{"formula": "O/RuAl(110) (single adatom, bare surface)", "xc": "transition-state theory on r²SCAN+rVV10 with rev-vdW-DF2's prefactor", "remark": "this method missed its lab check on barriers; the slab's magnetism may be an artefact", "hop frequency per pathway in the easiest direction at 25 °C [s⁻¹]": 2.5, "hop frequency per pathway in the easiest direction at 100 °C [s⁻¹]": 830, "hop frequency per pathway in the easiest direction at 250 °C [s⁻¹]": 630000, "hop frequency per pathway in the easiest direction at 400 °C [s⁻¹]": 2.5e+07}
{"formula": "isolated Ag adatom on Zn(0001)", "xc": "transition-state theory on PBEsol with r²SCAN+rVV10's prefactor", "remark": "the same calculation in r2SCAN+rVV10 missed its lab check on barriers; only a scale, as the barrier is under 3 kT", "hop frequency per pathway in the easiest direction at 25 °C [s⁻¹]": 1.4e+11, "hop frequency per pathway in the easiest direction at 100 °C [s⁻¹]": 2.2e+11, "hop frequency per pathway in the easiest direction at 250 °C [s⁻¹]": 3.5e+11, "hop frequency per pathway in the easiest direction at 400 °C [s⁻¹]": 4.6e+11}
{"formula": "a single Zr adatom on Cu(110)", "xc": "transition-state theory on PBEsol with r²SCAN+rVV10's prefactor", "remark": "the same calculation in r2SCAN+rVV10 missed its lab check on barriers; the adatom is metastable, as it's lower once it enters or rearranges the surface; only a scale, as the barrier is under 3 kT", "hop frequency per pathway in the easiest direction at 25 °C [s⁻¹]": 5e+11, "hop frequency per pathway in the easiest direction at 100 °C [s⁻¹]": 6.4e+11, "hop frequency per pathway in the easiest direction at 250 °C [s⁻¹]": 8.5e+11, "hop frequency per pathway in the easiest direction at 400 °C [s⁻¹]": 1e+12}
{"formula": "a single W adatom on Pt(111) with a quarter monolayer of C", "xc": "transition-state theory on PBEsol with r²SCAN+rVV10's prefactor", "remark": "not checked against measurements; the added element's arrangement is assumed", "hop frequency per pathway in the easiest direction at 25 °C [s⁻¹]": 7.5e-15, "hop frequency per pathway in the easiest direction at 100 °C [s⁻¹]": 1.9e-09, "hop frequency per pathway in the easiest direction at 250 °C [s⁻¹]": 0.0028, "hop frequency per pathway in the easiest direction at 400 °C [s⁻¹]": 7.4}
{"formula": "a single Mg adatom on monolayer 1T-SnS2", "xc": "transition-state theory on HSE06//r²SCAN+rVV10 with r²SCAN+rVV10's prefactor", "remark": "the same calculation in r2SCAN+rVV10 missed its lab check on barriers", "hop frequency per pathway in the easiest direction at 25 °C [s⁻¹]": 0.63, "hop frequency per pathway in the easiest direction at 100 °C [s⁻¹]": 270, "hop frequency per pathway in the easiest direction at 250 °C [s⁻¹]": 260000, "hop frequency per pathway in the easiest direction at 400 °C [s⁻¹]": 1.2e+07}
{"formula": "isolated Sb adatom on Rh(111)", "xc": "transition-state theory on PBEsol", "remark": "the same calculation in r2SCAN+rVV10 missed its lab check on barriers", "hop frequency per pathway in the easiest direction at 25 °C [s⁻¹]": 4.8e+08, "hop frequency per pathway in the easiest direction at 100 °C [s⁻¹]": 2.6e+09, "hop frequency per pathway in the easiest direction at 250 °C [s⁻¹]": 1.7e+10, "hop frequency per pathway in the easiest direction at 400 °C [s⁻¹]": 5e+10}
{"formula": "single adsorbed tantalum atom on (111)-oriented nickel strained 1.5% in biaxial tension", "xc": "transition-state theory on RPBE", "remark": "not checked against measurements", "hop frequency per pathway in the easiest direction at 25 °C [s⁻¹]": 2.2e+10, "hop frequency per pathway in the easiest direction at 100 °C [s⁻¹]": 5.6e+10}
{"formula": "one tungsten adatom on a 1×1 commensurate molybdenum overlayer two atomic layers thick on Ru(0001)", "xc": "transition-state theory on r²SCAN+rVV10", "remark": "not checked against measurements; the search for paths was incomplete; a lower route may have been missed; the adatom is partly embedded, or the surface buckles under it; the added element's arrangement is assumed; the prefactor is assumed, and may be tenfold off", "hop frequency per pathway in the easiest direction at 25 °C [s⁻¹]": 29000, "hop frequency per pathway in the easiest direction at 100 °C [s⁻¹]": 1.7e+06, "hop frequency per pathway in the easiest direction at 250 °C [s⁻¹]": 1.9e+08, "hop frequency per pathway in the easiest direction at 400 °C [s⁻¹]": 2.9e+09}
{"formula": "a single Zn adatom on Ir(111)", "xc": "transition-state theory on r²SCAN+rVV10", "remark": "this method missed its lab check on barriers", "hop frequency per pathway in the easiest direction at 25 °C [s⁻¹]": 8.3e+09, "hop frequency per pathway in the easiest direction at 100 °C [s⁻¹]": 2.5e+10, "hop frequency per pathway in the easiest direction at 250 °C [s⁻¹]": 9.1e+10}
{"formula": "isolated Pt adatom on Al(111) under 1.5% biaxial compressive strain", "xc": "transition-state theory on RPBE with r²SCAN+rVV10's prefactor", "remark": "not checked against measurements; only a scale, as the barrier is under 3 kT", "hop frequency per pathway in the easiest direction at 250 °C [s⁻¹]": 2.5e+11, "hop frequency per pathway in the easiest direction at 400 °C [s⁻¹]": 4.1e+11}
{"formula": "a single Pb adatom on Si(100)-(2×1), with one H on each dimer atom", "xc": "transition-state theory on rev-vdW-DF2", "remark": "the same calculation in r2SCAN+rVV10 missed its lab check on barriers; the saddle is unconfirmed; assumes that the spin changes freely along the path; the prefactor is assumed, and may be tenfold off", "hop frequency per pathway in the easiest direction at 25 °C [s⁻¹]": 1.7e-13, "hop frequency per pathway in the easiest direction at 100 °C [s⁻¹]": 2.9e-08, "hop frequency per pathway in the easiest direction at 250 °C [s⁻¹]": 0.030, "hop frequency per pathway in the easiest direction at 400 °C [s⁻¹]": 67}
{"formula": "F/RuO₂(110) (single adatom, bare surface)", "xc": "transition-state theory on RPBE with rev-vdW-DF2's prefactor", "remark": "the same calculation in r2SCAN+rVV10 missed its lab check on barriers; the slab's magnetism may be an artefact", "hop frequency per pathway in the easiest direction at 25 °C [s⁻¹]": 2.9e-05, "hop frequency per pathway in the easiest direction at 100 °C [s⁻¹]": 0.083, "hop frequency per pathway in the easiest direction at 250 °C [s⁻¹]": 730, "hop frequency per pathway in the easiest direction at 400 °C [s⁻¹]": 110000}
{"formula": "Al/InAs(110) (single adatom, bare surface)", "xc": "transition-state theory on rev-vdW-DF2 with r²SCAN+rVV10's prefactor", "remark": "the same calculation in r2SCAN+rVV10 missed its lab check on barriers; the adatom is metastable, as it's lower once it enters or rearranges the surface", "hop frequency per pathway in the easiest direction at 25 °C [s⁻¹]": 4.4e+06, "hop frequency per pathway in the easiest direction at 100 °C [s⁻¹]": 7.3e+07, "hop frequency per pathway in the easiest direction at 250 °C [s⁻¹]": 1.8e+09, "hop frequency per pathway in the easiest direction at 400 °C [s⁻¹]": 1.1e+10}
{"formula": "isolated Re adatom on Pd(111)", "xc": "transition-state theory on r²SCAN+rVV10 with PBEsol's prefactor", "remark": "this method missed its lab check on barriers; functionals disagree on its spin; the slab's magnetism may be an artefact", "hop frequency per pathway in the easiest direction at 25 °C [s⁻¹]": 1.3e+11}
{"formula": "single adsorbed tungsten atom on (0001)-oriented titanium strained 1.5% in biaxial tension", "xc": "transition-state theory on r²SCAN+rVV10", "remark": "not checked against measurements; functionals disagree on its spin; the prefactor is assumed, and may be tenfold off", "hop frequency per pathway in the easiest direction at 25 °C [s⁻¹]": 5.8e+10, "hop frequency per pathway in the easiest direction at 100 °C [s⁻¹]": 1.9e+11}
{"formula": "isolated Hf adatom on Mg(0001)", "xc": "transition-state theory on RPBE with r²SCAN+rVV10's prefactor", "remark": "the same calculation in r2SCAN+rVV10 missed its lab check on barriers; the adatom is partly embedded, or the surface buckles under it; only a scale, as the barrier is under 3 kT", "hop frequency per pathway in the easiest direction at 25 °C [s⁻¹]": 7.1e+10, "hop frequency per pathway in the easiest direction at 100 °C [s⁻¹]": 1.2e+11, "hop frequency per pathway in the easiest direction at 250 °C [s⁻¹]": 2.3e+11, "hop frequency per pathway in the easiest direction at 400 °C [s⁻¹]": 3.3e+11}
{"formula": "isolated Al adatom on Ta(110) under 1.5% biaxial compressive strain", "xc": "transition-state theory on r²SCAN+rVV10", "remark": "not checked against measurements", "hop frequency per pathway in the easiest direction at 25 °C [s⁻¹]": 3e+07, "hop frequency per pathway in the easiest direction at 100 °C [s⁻¹]": 3.3e+08, "hop frequency per pathway in the easiest direction at 250 °C [s⁻¹]": 5.2e+09, "hop frequency per pathway in the easiest direction at 400 °C [s⁻¹]": 2.4e+10}
{"formula": "a single B adatom on bare NiAl(110)", "xc": "transition-state theory on r²SCAN+rVV10", "remark": "this method missed its lab check on barriers", "hop frequency per pathway in the easiest direction at 25 °C [s⁻¹]": 2.4e-13, "hop frequency per pathway in the easiest direction at 100 °C [s⁻¹]": 3.6e-08, "hop frequency per pathway in the easiest direction at 250 °C [s⁻¹]": 0.029, "hop frequency per pathway in the easiest direction at 400 °C [s⁻¹]": 55}
{"formula": "isolated Fe adatom on Hf(0001)", "xc": "transition-state theory on r²SCAN+rVV10 with PBEsol's prefactor", "remark": "this method missed its lab check on barriers; the search for paths was incomplete; the adatom is metastable, as it's lower once it enters or rearranges the surface; functionals disagree on its spin; the slab's magnetism may be an artefact", "hop frequency per pathway in the easiest direction at 25 °C [s⁻¹]": 3.1e+11}
{"formula": "single N atom on bare low-quartz SiO₂(0001) whose surface is closed by siloxane bridges", "xc": "transition-state theory on PBEsol", "remark": "the same calculation in r2SCAN+rVV10 missed its lab check on barriers; the adatom is metastable, as it's lower once it enters or rearranges the surface; the prefactor is assumed, and may be tenfold off; only a scale, as the barrier is under 3 kT", "hop frequency per pathway in the easiest direction at 25 °C [s⁻¹]": 6.2e+12, "hop frequency per pathway in the easiest direction at 100 °C [s⁻¹]": 7.8e+12, "hop frequency per pathway in the easiest direction at 250 °C [s⁻¹]": 1.1e+13, "hop frequency per pathway in the easiest direction at 400 °C [s⁻¹]": 1.4e+13}
{"formula": "a single Cr adatom on monolayer WSe2", "xc": "transition-state theory on r²SCAN+rVV10", "remark": "this method missed its lab check on barriers", "hop frequency per pathway in the easiest direction at 25 °C [s⁻¹]": 1.1e+10, "hop frequency per pathway in the easiest direction at 100 °C [s⁻¹]": 3.5e+10, "hop frequency per pathway in the easiest direction at 250 °C [s⁻¹]": 1.3e+11}
{"formula": "isolated Mn adatom on Au(111) under 1.5% biaxial compressive strain", "xc": "transition-state theory on PBEsol with r²SCAN+rVV10's prefactor", "remark": "not checked against measurements", "hop frequency per pathway in the easiest direction at 25 °C [s⁻¹]": 9.5e+10}
{"formula": "isolated Co adatom on Zr(0001)", "xc": "transition-state theory on r²SCAN+rVV10 with PBEsol's prefactor", "remark": "this method missed its lab check on barriers; the adatom is metastable, as it's lower once it enters or rearranges the surface; functionals disagree on its spin; the slab's magnetism may be an artefact; only a scale, as the barrier is under 3 kT", "hop frequency per pathway in the easiest direction at 400 °C [s⁻¹]": 2.5e+11}
{"formula": "Ag adatom on Ag(111), ε_biax = +1.5%", "xc": "transition-state theory on PBEsol with r²SCAN+rVV10's prefactor", "remark": "not checked against measurements; only a scale, as the barrier is under 3 kT", "hop frequency per pathway in the easiest direction at 25 °C [s⁻¹]": 8.3e+10, "hop frequency per pathway in the easiest direction at 100 °C [s⁻¹]": 1.5e+11, "hop frequency per pathway in the easiest direction at 250 °C [s⁻¹]": 2.8e+11, "hop frequency per pathway in the easiest direction at 400 °C [s⁻¹]": 4e+11}